Computed values

| compound | symmetry | system | method | near-Fermi-level density of states (DOS, window half-width ≈ 0.2 eV) [states/eV per atom] |
|---|---|---|---|---|
| YCuSi3 (100) surface | P2/m | 7.9 Å thin film | OFR2 | 0.306 |
| GaSn2Sb | I-42d | (110) surface, 11.2 Å film | MS-B86bl | 0.158 |